[HSE06-D3(BJ)//r2SCAN+rVV10] α-cristobalite SiO2(101) with 4.9 F atoms per nm², reaction Si* + F* + H(Me2amd)(g) → Si(Me2amd)* + HF(g) (Me2amd = N,N'-dimethylacetamidinate) at a top Si atom (originally bonded to 3 O and 1 F), 1.63 nm^2 surface supercell (remark: not checked against measurements): reaction energy of the ligand's uptake = 0.61 eV